Simulation summary

HSE06 with r2SCAN's spin-orbit shift predicts that a bilayer with WTeS on top of HfS2 has a calculated energy gap of HfS2 of 2.01 eV and a calculated energy gap of WTeS of 1.65 eV.
HSE06 with r2SCAN's spin-orbit shift gives SiH on MoSe2 a calculated energy gap of MoSe2 of 1.79 eV and a calculated energy gap of SiH of 2.91 eV.
HSE06 with r2SCAN's spin-orbit shift predicts that a bilayer with WSeS on top of MoSSe has a calculated energy gap of MoSSe of 1.94 eV and a calculated energy gap of WSeS of 1.90 eV.
HSE06 with r2SCAN's spin-orbit shift gives PtTe2 on HfSe2 (remark: unreliable, as it has next to no gap) a calculated energy gap of HfSe2 of 1.13 eV and a calculated energy gap of PtTe2 of 0.646 eV.
HSE06 with r2SCAN's spin-orbit shift gives a bilayer with HfSSe on top of PtSTe a calculated energy gap of PtSTe of 1.23 eV and a calculated energy gap of HfSSe of 1.41 eV.
HSE06 with r2SCAN's spin-orbit shift predicts that a bilayer with WS2 on top of HfSSe has a calculated energy gap of HfSSe of 1.41 eV and a calculated energy gap of WS2 of 2.04 eV.
HSE06 with r2SCAN's spin-orbit shift gives a bilayer with YOBr on top of antimonene a calculated energy gap of antimonene of 1.47 eV and a calculated energy gap of YOBr of 5.89 eV.
HSE06 with r2SCAN's spin-orbit shift gives a bilayer with W0.75Mo0.25S2 on top of HfS2 a calculated energy gap of HfS2 of 2.01 eV and a calculated energy gap of W0.75Mo0.25S2 of 2.05 eV.